formula	symmetry	case	functional	remark	heat of formation [eV/atom]
monoclinic CsK$_2$Cr$_3$Te$_6$	C2/m	spin-polarized, FM	hybrid DFT (HSE06)	doubtful: it includes the strain energy of another functional's geometry	-0.8
CrIrZn4	C2/m	-	hybrid DFT (HSE06)	not the ground state	-0.2
triclinic Hf$_4$TaNbSe$_6$Te$_6$	P1	-	PET-OMat-S (machine-learned potential)	doubtful: it includes the strain energy of another functional's geometry	-0.9
Ti2TaMoSe8	Cm	-	hybrid DFT (HSE06)	doubtful: it includes the strain energy of another functional's geometry	-1.0
tetragonal MoCu$_4$	I4/m	-	DFT (r2SCAN)	-	0.3
Lu2Zn3Si	Fmmm	-	DFT (r2SCAN)	-	-0.5
tetragonal CsTl$_2$NbSe$_4$	I$\bar{4}$2m	-	hybrid DFT (HSE06)	-	-0.9
cubic Zr$_4$P	Pm$\bar{3}$m	-	WC	-	-0.3
AuCu5Sn6	C2/m	-	DFT (PBEsol)	-	-0.1
SnVMoS6	P3m1	-	DFT-LDA	doubtful: it includes the strain energy of another functional's geometry	-0.7
monoclinic CuSF	C2/m	-	r2SCAN+D3(BJ)	-	-0.8
rhombohedral Al$_2$Ga$_2$BP$_5$	R3m	ordering with R3m symmetry, 14% of pairs unlike	DFT (r2SCAN)	-	-0.4
trigonal In$_2$AlN$_2$P	P3m1	-	DFT (r2SCAN)	-	-0.4
trigonal IrAgCu$_2$Ga$_4$	P3m1	-	mBEEF	doubtful: it includes the strain energy of another functional's geometry	-0.2
trigonal Cd$_3$Pb$_3$S$_2$Se$_4$	P3m1	-	SevenNet-0 (machine-learned potential)	-	-0.5
triclinic MgAs$_4$S$_8$	P$\bar{1}$	-	SevenNet-0 (machine-learned potential)	doubtful: it includes the strain energy of another functional's geometry	-0.2
hexagonal Cu$_6$ZnGa	P$\bar{6}$m2	-	SOGGA11	-	-0.1
tetragonal Ca$_3$AsClBr$_2$	P4/mmm	-	hybrid DFT (HSE06)	-	-2.0
Sb4Se3Te3	R-3m	-	SevenNet-0 (machine-learned potential)	doubtful: it includes the strain energy of another functional's geometry	-0.2
TlPS3	Immm	-	DFT (r2SCAN)	-	-0.4
Rb3MnO4	I-42m	-	DFT (PBEsol)	-	-1.6
tetragonal VCu$_8$	I4/mmm	-	DFT (PBEsol)	-	0.1
orthorhombic Ta$_3$Nb$_3$W$_4$Mo$_4$	Amm2	ordering with Amm2 symmetry, 33% of pairs unlike	PET-OMat-S (machine-learned potential)	-	-0.1
tetragonal Pb$_4$CdSeTe$_4$	I4/mmm	-	SCAN+rVV10	-	-0.4